- PbSn2Si (R3m, rhombohedral), lattice fixed to that of Sn2GeSi: LDA (remark: doubtful) DOS near E_F (about ±0.2 eV) 0.094 states/eV per atom
- L12 MnNi3 (Pm-3m, cubic): AM05 DOS near E_F (about ±0.2 eV) 1.183 states/eV per atom, spin polarization ratio near the Fermi energy 12.60 %, Voigt–Reuss–Hill shear modulus 107.7 GPa, isotropic Young's modulus in the Voigt–Reuss–Hill (VRH) scheme 274.2 GPa, elastic stiffness c11 287.8 GPa, elastic stiffness c12 158.1 GPa
- MoHg2O4 (I4/mmm, tetragonal): r²SCAN DOS near E_F (about ±0.2 eV) 0.382 states/eV per atom
- CoNiAl2 (P4/mmm): GGA-PBE DOS near E_F (about ±0.2 eV) 0.467 states/eV per atom, Fermi-surface average of v_F 4.880 10⁵ m/s, spin polarization ratio near the Fermi energy 19.85 %, largest on-site spin moment 0.536 μB
- AgCsF3 (I4/mcm, tetragonal), under biaxial strain of -2.4% in the (100) plane: GGA-PBE DOS near E_F (about ±0.2 eV) 0.209 states/eV per atom, strain energy 5.545 meV/atom, ⟨σ_∥⟩ (tension positive) -2.024 GPa
- Mo2WTaP4 (Pmm2, orthorhombic): GGA-PBEsol DOS near E_F (about ±0.2 eV) 0.440 states/eV per atom
- MnP-type NiSi (Pnma): LAK DOS near E_F (about ±0.2 eV) 0.246 states/eV per atom
- TaAl2 (P6222): LDA DOS near E_F (about ±0.2 eV) 0.699 states/eV per atom